Calculated properties

Crystal & Space group & Functional & Remark & Mixing energy relative to WMo₂VS₈ and WMo₂VO₈ in the Cm structure [meV atom⁻¹] \\
\hline
WMo2VS3O5 & Cm & PET-OMAD-S (machine-learned potential) & doubtful: it includes the strain energy of another functional's geometry & 47.41 \\